{"compound": "a shorted capacitor of wurtzite Al0.67Sc0.33N (0001) between Pt(111) electrodes", "system": "8 cation planes thick, ordered alloy with zigzag chains of the rarer cation, fcc Pt strained to fit the film, abrupt single-domain model, with 1/3 N removed for each outermost cation at its top interface, at the top electrode", "method": "spin-polarized r2SCAN+rVV10 on geometries relaxed without spin", "remark": "the same calculation in r2SCAN+rVV10 missed its lab check; includes any change in the interface's bonding", "electron barrier change ΔΦn upon polarization switching (away from the electrode minus toward it) [eV]": 1.31}
{"compound": "a shorted capacitor of polar (Pca21) Hf0.5Zr0.5O2 (111) between Ru(0001) electrodes", "system": "6 cation planes thick, ordered alloy, hcp Ru strained to fit the film, abrupt single-domain model, polarization counted from cubic fluorite, with 1/2 O removed for each outermost cation at its top interface, at the bottom electrode", "method": "LDA on r2SCAN+rVV10 geometries", "remark": "the same calculation in r2SCAN+rVV10 missed its lab check; includes any change in the interface's bonding", "electron barrier change ΔΦn upon polarization switching (away from the electrode minus toward it) [eV]": -0.22}